Calculated properties

Within rev-vdW-DF2, Reuss's bound, as under hydrostatic pressure, baddeleyite (zirconia) is found to have a B$_{0}$ of 151 GPa. In experiments on it, the bulk modulus is 210 GPa (ZrO2 type, 7-coordinated).